Calculated properties

p(2×2) asymmetric-dimer reconstruction of clean Si(100), surface Si atom (bonded to H and 3 Si, and to Al of the adsorbate; 0.4 Å below the adsorbate-free surface's top heavy atom) beside intact adsorbed AlHMe2, adsorbed at a surface density of 0.85 × 10¹⁴ per cm² by PBEsol ΔSCF on r²SCAN+rVV10 geometries (remark: its lab check passed, but had no case like this; at best metastable, as a reacted form is lower) -> Si 2p3/2 XPS peak position on a binding-energy scale zeroed at the adsorbate-free surface's vacuum level and calibrated with one measured line 105.15 eV, Si 2p3/2 binding energy shift relative to the substrate peak 0.81 eV